{"formula": "hexafluorobutadiene adsorbed on fluorinated monoclinic HfO2(001), with 7.6 bridging F per nm²", "case": "coverage 0.95 per nm², intact", "xc": "r2SCAN+rVV10", "remark": "one of several forms of this termination; the surface is metastable, as it has a lower form; at best metastable, as a reacted form is lower in r2SCAN+rVV10", "shortest C_ads–Hf_surf bond distance [Å]": 2.42, "shortest F_ads–Hf_surf bond distance [Å]": 2.35, "shortest C_ads–O_surf bond distance [Å]": 1.35, "maximum change in C–F bond length upon adsorption [Å]": 0.167, "largest C-C bond length change, adsorbed minus free molecule [Å]": 0.163}